Simulation summary

When scandium-doped zinc blende ZnO, 4.17% of cation sites, with vacancy compensation on 2.08% of cation sites (stress-free, one quasi-random Zn45Sc2O48 cell) is calculated with r2SCAN, the cell length a is 4.565 Å.
We ran r2SCAN on Hf0.5Zr0.5O2:Sn (polar orthorhombic, Pca2_1) with Sn on 6.25% of cation sites and 3.12% of O sites vacant, the vacancies uncompensated (stress-free, one quasi-random Hf15Zr15Sn2O62 cell) (remark: not checked against measurements) and found that its cell length a is 5.290 Å, its cell parameter b is 5.037 Å and its c-axis lattice parameter is 5.096 Å.
When planar-constrained hexagonal h-GaN with 8.33% of the cations replaced by Sr and 8.33% by Ti (stress-free, one quasi-random Ga40Sr4Ti4N48 cell) is calculated with PBEsol (remark: not checked against measurements), the cell length a is 3.406 Å and the c-axis lattice parameter is 4.676 Å.
We ran r²SCAN+rVV10 on Mg/Ta co-substituted wurtzite GaN with cation-site fractions of 8.33% Mg and 4.17% Ta (stress-free, one quasi-random Ga42Mg4Ta2N48 cell) (remark: not checked against measurements) and found that its cell length a is 3.203 Å and its c-axis lattice parameter is 5.191 Å.
We ran r2SCAN on anion-substituted WZ AlN ([P] = 8.33% of anions) (stress-free, Al48P4N44 cell) (remark: not checked against measurements) and found that its cell length a is 3.170 Å and its c-axis lattice parameter is 5.073 Å.
When polar orthorhombic (Pca21) ZrO2 with Gd on 12.5% of the cation sites and compensating vacancies on 3.12% of the O sites (stress-free, one quasi-random Zr28Gd4O62 cell) is calculated with r2SCAN (remark: not checked against measurements; a more distorted form of the stress-free polar phase is lower), the cell length a is 5.309 Å, the cell parameter b is 5.122 Å and the c-axis lattice parameter is 5.179 Å.
When polar Pca2₁ Hf0.5Zr0.5O2 containing Dy on 18.8% of cation sites together with compensating O-site vacancies on 4.69% of O sites (stress-free, one quasi-random Hf13Zr13Dy6O61 cell) is calculated with r²SCAN+rVV10 (remark: not checked against measurements; the polar phase is strongly distorted; a more distorted form of the stress-free polar phase is lower), the cell length a is 5.240 Å, the cell parameter b is 5.131 Å and the c-axis lattice parameter is 5.138 Å.
We ran r2SCAN on tetragonal CaCu2Si2 (I4/mmm, #139) and found that its cell length a is 4.035 Å and its c-axis lattice parameter is 9.851 Å. In experiments on it, a = 4.04, c = 10 Å (ThCr2Si2 type).